Computed values

wurtzite gallium nitride in P63mc, F_N defect, neutral, F relaxed off the site, like an interstitial beside a vacancy, 1e20 defects/cm³, averaged over directions by r2SCAN + T-matrix and Boltzmann transport (remark: this method missed its lab check; rough, as an atom is too loosely held to be harmonic) => drop in κ_lat at T = 300 K 68 %, increase in inverse thermal conductivity at 300 K 9.0 m K/kW
germanium-I, Ru_Ge defect, neutral, 1e20 defects/cm³ by r2SCAN + T-matrix and Boltzmann transport (remark: this method missed its lab check) => drop in κ_lat at T = 300 K 19 %, increase in inverse thermal conductivity at 300 K 3.9 m K/kW